compound, space group, theory, volume per atom [Å³ per atom]
Hf1 O4 Zr1, No. 123, DFT (PBEsol), 10.7